DFT results

## Cd2Al2Te5 (C2)
G0W0 from r2SCAN (with r2SCAN's spin-orbit coupling added) results
calculated least direct gap by G0W0 with spin-orbit coupling: 2.44 eV
calculated excess of the least direct gap over the band gap by G0W0 with spin-orbit coupling: 0.00 eV

## Ag2HgSiTe4 (I-4)
G0W0 from r2SCAN (with r2SCAN's spin-orbit coupling added) results
calculated least direct gap by G0W0 with spin-orbit coupling: 0.97 eV
calculated excess of the least direct gap over the band gap by G0W0 with spin-orbit coupling: 0.00 eV

## AgNO3 (Pbca)
G0W0 from r2SCAN (with r2SCAN's spin-orbit coupling added) results
calculated least direct gap by G0W0 with spin-orbit coupling: 4.52 eV
calculated excess of the least direct gap over the band gap by G0W0 with spin-orbit coupling: 0.00 eV

## SrCd2As2 (P-3m1)
G0W0 from r2SCAN (with r2SCAN's spin-orbit coupling added) results
calculated least direct gap by G0W0 with spin-orbit coupling: 0.91 eV
calculated excess of the least direct gap over the band gap by G0W0 with spin-orbit coupling: 0.00 eV

## BeGeAs2 (Pca21)
G0W0 from r2SCAN (with r2SCAN's spin-orbit coupling added) results
calculated least direct gap by G0W0 with spin-orbit coupling: 1.39 eV
calculated excess of the least direct gap over the band gap by G0W0 with spin-orbit coupling: 0.02 eV

## LiAgAu2Ti2O6 (C2/m)
G0W0 from r2SCAN (with r2SCAN's spin-orbit coupling added) results
calculated least direct gap by G0W0 with spin-orbit coupling: 2.15 eV
calculated excess of the least direct gap over the band gap by G0W0 with spin-orbit coupling: 0.08 eV

## Cd4Se3S5 (R3)
G0W0 from r2SCAN (with r2SCAN's spin-orbit coupling added) results
calculated least direct gap by G0W0 with spin-orbit coupling: 2.33 eV
calculated excess of the least direct gap over the band gap by G0W0 with spin-orbit coupling: 0.28 eV

## scheelite-type hafnium silicate (I41/a)
G0W0 from r2SCAN (with r2SCAN's spin-orbit coupling added) results
calculated least direct gap by G0W0 with spin-orbit coupling: 7.69 eV
calculated excess of the least direct gap over the band gap by G0W0 with spin-orbit coupling: 0.16 eV

## SbO(SO4)F (P21/c)
G0W0 from r2SCAN (with r2SCAN's spin-orbit coupling added) results
calculated least direct gap by G0W0 with spin-orbit coupling: 5.82 eV
calculated excess of the least direct gap over the band gap by G0W0 with spin-orbit coupling: 0.00 eV

## InBrF2 (Cc)
G0W0 from r2SCAN (with r2SCAN's spin-orbit coupling added) results
calculated least direct gap by G0W0 with spin-orbit coupling: 4.19 eV
calculated excess of the least direct gap over the band gap by G0W0 with spin-orbit coupling: 0.00 eV

## rhombohedral perovskite mercury titanate (R-3c)
G0W0 from r2SCAN (with r2SCAN's spin-orbit coupling added) results
calculated least direct gap by G0W0 with spin-orbit coupling: 2.49 eV
calculated excess of the least direct gap over the band gap by G0W0 with spin-orbit coupling: 0.00 eV

## SnIrTe (P21/c)
G0W0 from r2SCAN (with r2SCAN's spin-orbit coupling added) results
calculated least direct gap by G0W0 with spin-orbit coupling: 0.80 eV
calculated excess of the least direct gap over the band gap by G0W0 with spin-orbit coupling: 0.37 eV

## Zn24Se6S17 (Pm)
G0W0 from r2SCAN (with r2SCAN's spin-orbit coupling added) results
calculated least direct gap by G0W0 with spin-orbit coupling: 2.89 eV
calculated excess of the least direct gap over the band gap by G0W0 with spin-orbit coupling: 0.00 eV

## MgZn2In4Al3SnSbN12 (P1)
G0W0 from r2SCAN (with r2SCAN's spin-orbit coupling added) results
calculated least direct gap by G0W0 with spin-orbit coupling: 2.19 eV
calculated excess of the least direct gap over the band gap by G0W0 with spin-orbit coupling: 0.00 eV

## Zn2As2O7 (zinc pyroarsenate) (C2/c)
G0W0 from r2SCAN (with r2SCAN's spin-orbit coupling added) results
calculated least direct gap by G0W0 with spin-orbit coupling: 5.22 eV
calculated excess of the least direct gap over the band gap by G0W0 with spin-orbit coupling: 0.14 eV

## Ca3MgCdSb2Te2 (R3m)
G0W0 from r2SCAN (with r2SCAN's spin-orbit coupling added) results
calculated least direct gap by G0W0 with spin-orbit coupling: 1.88 eV
calculated excess of the least direct gap over the band gap by G0W0 with spin-orbit coupling: 0.06 eV

## AgAu2Sc2InO6 (C2/m)
G0W0 from r2SCAN (with r2SCAN's spin-orbit coupling added) results
calculated least direct gap by G0W0 with spin-orbit coupling: 3.11 eV
calculated excess of the least direct gap over the band gap by G0W0 with spin-orbit coupling: 0.11 eV

## BaAgTeF (R-3m)
G0W0 from r2SCAN (with r2SCAN's spin-orbit coupling added) results
calculated least direct gap by G0W0 with spin-orbit coupling: 2.18 eV
calculated excess of the least direct gap over the band gap by G0W0 with spin-orbit coupling: 0.03 eV

## Rb2LiCuMg2Te4 (C222)
G0W0 from r2SCAN (with r2SCAN's spin-orbit coupling added) results
calculated least direct gap by G0W0 with spin-orbit coupling: 3.19 eV
calculated excess of the least direct gap over the band gap by G0W0 with spin-orbit coupling: 0.00 eV

## Ca7Bi2S10 (P1)
G0W0 from r2SCAN (with r2SCAN's spin-orbit coupling added) results
calculated least direct gap by G0W0 with spin-orbit coupling: 2.46 eV
calculated excess of the least direct gap over the band gap by G0W0 with spin-orbit coupling: 0.00 eV

## MgSe (magnesium selenide) (P63/mmc)
G0W0 from r2SCAN (with r2SCAN's spin-orbit coupling added) results
calculated least direct gap by G0W0 with spin-orbit coupling: 3.79 eV
calculated excess of the least direct gap over the band gap by G0W0 with spin-orbit coupling: 0.00 eV

## Bi8Mo7Se12S14 (R3)
G0W0 from r2SCAN (with r2SCAN's spin-orbit coupling added) results
calculated least direct gap by G0W0 with spin-orbit coupling: 0.32 eV
calculated excess of the least direct gap over the band gap by G0W0 with spin-orbit coupling: 0.00 eV

## PbHfTi2O8 (C2/c)
G0W0 from r2SCAN (with r2SCAN's spin-orbit coupling added) results
calculated least direct gap by G0W0 with spin-orbit coupling: 3.74 eV
calculated excess of the least direct gap over the band gap by G0W0 with spin-orbit coupling: 0.04 eV

## LiCa3AlAs2S2 (P21/c)
G0W0 from r2SCAN (with r2SCAN's spin-orbit coupling added) results
calculated least direct gap by G0W0 with spin-orbit coupling: 2.70 eV
calculated excess of the least direct gap over the band gap by G0W0 with spin-orbit coupling: 0.00 eV

## HfSnO4 (Cmmm)
G0W0 from r2SCAN (with r2SCAN's spin-orbit coupling added) results
calculated least direct gap by G0W0 with spin-orbit coupling: 4.66 eV
calculated excess of the least direct gap over the band gap by G0W0 with spin-orbit coupling: 0.00 eV

## Y2Se3 (yttrium(III) selenide) (P-3m1)
G0W0 from r2SCAN (with r2SCAN's spin-orbit coupling added) results
calculated least direct gap by G0W0 with spin-orbit coupling: 3.63 eV
calculated excess of the least direct gap over the band gap by G0W0 with spin-orbit coupling: 0.74 eV

## K3Bi3HfS8 (R-3m)
G0W0 from r2SCAN (with r2SCAN's spin-orbit coupling added) results
calculated least direct gap by G0W0 with spin-orbit coupling: 1.75 eV
calculated excess of the least direct gap over the band gap by G0W0 with spin-orbit coupling: 0.00 eV

## ZnCN2 (zinc cyanamide) (I-42d)
G0W0 from r2SCAN (with r2SCAN's spin-orbit coupling added) results
calculated least direct gap by G0W0 with spin-orbit coupling: 6.06 eV
calculated excess of the least direct gap over the band gap by G0W0 with spin-orbit coupling: 0.43 eV

## Cs7Ca2H11 (C2/m)
G0W0 from r2SCAN (with r2SCAN's spin-orbit coupling added) results
calculated least direct gap by G0W0 with spin-orbit coupling: 4.67 eV
calculated excess of the least direct gap over the band gap by G0W0 with spin-orbit coupling: 0.00 eV

## La2OS2 (R-3m)
G0W0 from r2SCAN (with r2SCAN's spin-orbit coupling added) results
calculated least direct gap by G0W0 with spin-orbit coupling: 4.37 eV
calculated excess of the least direct gap over the band gap by G0W0 with spin-orbit coupling: 0.00 eV

## Ba4Ta2S9 (C2/c)
G0W0 from r2SCAN (with r2SCAN's spin-orbit coupling added) results
calculated least direct gap by G0W0 with spin-orbit coupling: 2.69 eV
calculated excess of the least direct gap over the band gap by G0W0 with spin-orbit coupling: 0.05 eV

## As2Te3 (arsenic telluride) (P21/c)
G0W0 from r2SCAN (with r2SCAN's spin-orbit coupling added) results
calculated least direct gap by G0W0 with spin-orbit coupling: 1.29 eV
calculated excess of the least direct gap over the band gap by G0W0 with spin-orbit coupling: 0.15 eV